According to DFT-r2SCAN, Mg4Pt2InGe (space group P-6m2) has a main component Vzz of the EFG tensor at In of 29.6 ×10²¹ V/m², a η of the EFG at In of 0.00, an In quadrupolar coupling constant CQ (absolute value) of 552 MHz, a highest NQR transition frequency for In of 92.0 MHz, a main component Vzz of the EFG tensor at Ge of 10.7 ×10²¹ V/m² and a η of the EFG at Ge of 0.00.
According to DFT-r2SCAN, LaPd3S4 (space group Pm-3n, cubic) has a plasma energy ħω_p of 2.37 eV, an rms Fermi velocity ⟨v_F²⟩^(1/2) of 2.91 ×10⁵ m/s and a resistivity–mean free path product (ρλ) of 29.6 ×10⁻¹⁶ Ω m².